Computed values

When NbVSi<sub>2</sub> in Immm is calculated with PET-MAD-S 1.6 (machine-learned potential), the formation energy is -0.3 eV per atom. When ordered W<sub>0.5</sub>Mo<sub>0.5</sub>SSe in P-6m2 (+1.5% strain along the [1-100] axis, no transverse cell relaxation) is calculated with GFN1-xTB (tight binding), the hole mass (harmonic mean over directions) is 1.027 m_e, the energy relative to the unstrained cell is 2.043 meV/atom and the uniaxial stress, positive in tension is 2.355 GPa. We ran MACE-MPA-0 (machine-learned potential) on AlTa3Co8 in P3m1 and found that its lowest optical phonon at the zone centre (negative if imaginary) is 46.83 cm⁻¹. We ran GGA-PBE on Pd<sub>5</sub>InP in P4/mmm and found that its density of states within about 0.2 eV of the Fermi level is 0.164 states/eV per atom. We ran GGA-PBE on CuIr<sub>2</sub>S<sub>4</sub> in Fd-3m (lattice parameters set to CuCo<sub>2</sub>S<sub>4</sub> values) (remark: doubtful) and found that its density of states within about 0.4 eV of the Fermi level is 0.428 states/eV per atom. When Mn<sub>2</sub>CoPO<sub>7</sub> in Cm is calculated with PBE+U, the net magnetic moment is 0.0 μB per atom. When ordered CdS<sub>0.75</sub>Se<sub>0.25</sub> in C2/m is calculated with LDA (VWN), the density of states within about 0.2 eV of the Fermi level is 0.112 states/eV per atom. When ordered CdSe<sub>0.5</sub>Te<sub>0.5</sub> in P-4m2 is calculated with GGA-PBEsol, the density is 5.798 g/cm³, the mean distance to the nearest neighbour is 2.688 Å, the lattice constant a is 4.443 Å, the lattice constant c is 6.261 Å and the mean distance from the Cd site to its 4 nearest neighbours is 2.719 Å.